Simulation summary

r²SCAN predicts that monoclinic Ti₄TaC₄ (space group C2/m, no. 12) has a ΔH_f of -0.95 eV atom⁻¹.